DFT results

* Ge-doped GaPO$_{4}$ (ATO framework) with a charge-compensating proton: r2SCAN-D4 geometry with tabulated atomic radii D$_{f}$ 4.0 angstrom